Formula; Space group; Functional; Remark; Net magnetic moment [μB/atom]
Mn2F5; C2/c; PBE+U; -; 1.29
Zr2TiS6; P-31m; r2SCAN+D4; -; 0.00
Cs2FeBr6; Fm-3m; DFT-PBE; -; 0.44
Cr2S15; R3; DFT-PBE; -; 0.00
MgIr5Zn2B2; Cmmm; DFT-r2SCAN; -; 0.00
Sc2CdGa; Fm-3m; DFT-r2SCAN; the magnetic order is undecided; 0.07
KAgTe; Cmme; DFT-r2SCAN; -; 0.00
Sc2Ir6B; Fm-3m; DFT-r2SCAN; -; 0.00